DFT results

* Zn2Ti3O8 in P4332, (100) surface: r²SCAN surface formation energy 1.03 J/m2
* Y2GeP in Cmcm, (010) surface: r²SCAN surface formation energy 0.98 J/m2
* β-MoB2 in R-3m, (01-15) surface: r²SCAN+rVV10 surface formation energy 3.25 J/m2
* GeTe2 in I-42d, (103) surface plane: r²SCAN+rVV10 surface formation energy 0.42 J/m2
* scandium platinum germanide (Sc4PtGe3) in Pmm2, (112) surface plane: r²SCAN surface formation energy 1.27 J/m2
* tin telluride (SnTe5) in P2/m, (11-1) surface plane: r²SCAN surface formation energy 0.17 J/m2
* scandium zirconium oxide (Sc4ZrO) in C2/c, (40-1) surface plane: r²SCAN surface formation energy 1.51 J/m2
* As2S5 in Fdd2, (011) surface plane: r²SCAN+rVV10 (remark: may be polar) surface formation energy 0.14 J/m2